Computed values

We ran r²SCAN on Cs3MnH5 [I4/mcm] and found that its volume expansion on H insertion, relative to the empty host is -27.8 %, its mean H–host binding energy is 0.87 eV and its energy of the fully H-extracted structure relative to competing phases is 508 meV atom⁻¹.
We ran r²SCAN on GdH2 (gadolinium dihydride) [Fm-3m] and found that its volume expansion on H insertion, relative to the empty host is 6.1 %, its mean H–host binding energy is 1.14 eV, its energy of the fully H-extracted structure relative to competing phases is 64 meV atom⁻¹ and its magnitude of the volume change on inserting all its H is 6.14 %.